1. MgTiF₆ [C2/m]: PBEsol direction-averaged optical dielectric constant 2.236, mean long-wavelength refractive index 1.496
2. Ca6HfSe7S [I4mm]: PBEsol direction-averaged optical dielectric constant 5.944, mean long-wavelength refractive index 2.438, optical birefringence (extraordinary minus ordinary) -0.005